Within MS-B86bl, ZrVAg (P4/nmm) (remark: doubtful: it includes the strain energy of another functional's geometry) is found to have an energy of formation of -0.03 eV per atom.

ordered Cs1.5Rb0.5Cd2OSe2 (P1) was studied in r2SCAN, where its energy of formation equals -1.19 eV per atom.

Nb6Ag3Hg (Amm2) was studied in HSE06, where its energy of formation equals 0.08 eV per atom.

TiMo2Si5Ge (C2) was studied in PET-OMat-S (machine-learned potential), where its energy of formation equals -0.44 eV per atom.

Within LDA, Sn2SiN4 (Imma) (remark: doubtful: it includes the strain energy of another functional's geometry) is found to have an energy of formation of -0.46 eV per atom.

Within BEEF-vdW, ordered Sr0.5Ca0.5ZnSi (P-3m1) (remark: doubtful: it includes the strain energy of another functional's geometry) is found to have an energy of formation of -0.43 eV per atom.

Within rVV10, a sheet of NbMo3S8 (Cm) (1 layer) is found to have an energy of formation of -0.92 eV per atom.

LiZn2GaSe4 (I-42m) was studied in PBEsol, where its energy of formation equals -0.77 eV per atom.